DFT results

[r²SCAN+rVV10] Cs3BiCl6 (Fm-3m): lowest optical phonon frequency = -58 cm-1, highest phonon frequency = 285 cm-1
[DFT-r2SCAN] YIr₃GaSi (Imma): lowest optical phonon frequency = -39 cm-1, highest Γ-point phonon frequency without LO–TO splitting = 486 cm-1